DFT results

PBEsol ΔSCF on r²SCAN+rVV10 geometries gives a surface Ta atom (bonded to 10 Ta, and to Cl and Si of the adsorbate; 0.1 Å above the adsorbate-free surface's top heavy atom) beside reacted Si2Cl6 (split into ClSi (on Ta), 5 × Cl (on Ta) and Si (on Ta)) on bare Ta(110) (coverage 0.81 per nm²) (remark: its lab check passed, but had no case like this; other products may be lower) a core-level Ta 4f7/2 binding energy (from the Fermi level, calibrated to one measured line) of 22.13 eV and a core-level Ta 4f7/2 binding-energy shift (relative to the substrate's own line) of 0.56 eV.
r²SCAN-D4/SMD//B3LYP-D4 gives the oxidation of the Ge–Si bond in Ge(OH)3-SiH3 (a cluster model of SiGe) by aqueous H2O2 in the presence of F⁻ (stepwise oxidation mechanism, with 3 additional explicit waters, etchant as a preformed complex at 1 M) (remark: this method missed its lab check; the change with temperature is unreliable; B3LYP-D4 and ωB97M-V disagree, so the saddle may be misplaced; ωB97M-V's barriers for Ge and SiGe are far above those from measured etch rates) a log10 of the Eyring rate per bond in s⁻¹ (80 °C, 1 mol/L of preassociated etchant) of 5.1.
DFT-r2SCAN gives a Zn atom (bonded to 4 O; 3.78 Å from the defect) at an O vacancy holding one H (charge -1; as H on metal; the missing O was bonded to 2 In and 1 Ga; nearest metals Ga at 1.6 Å, In at 1.6 Å, In at 2.8 Å, Ga at 3.2 Å and Zn at 3.5 Å) in amorphous phase of In-Ga-Zn-O with 2:1:2 cation stoichiometry (remark: such values missed their lab check; a learned potential made the glass; it may ionize in a larger cell; metals trap two of the electrons, and in HSE06 such forms are almost never as stable as charge +1) a quadrupole coupling C_Q of ⁶⁷Zn of -19.4 MHz and a field-gradient asymmetry η of 0.84.
DFT-HSE06 predicts that S on Si's site next to Se on Si's site in diamond cubic Si [Fd-3m] (charge +1, spin 1/2, about C3v symmetry, nucleus: Si with 4 Si at 2.35 to 2.37 Å, 5.9 Å from the atom with the most spin, mean of 6 alike) (remark: probably depends on the cell's size; sensitive to the k-mesh; the isotropic part lacks core polarization) has a principal ²⁹Si hyperfine value (smallest in size) of -10.9 MHz, a principal ²⁹Si hyperfine value (middle in size) of -11.1 MHz and a principal ²⁹Si hyperfine value (largest in size) of -12.2 MHz.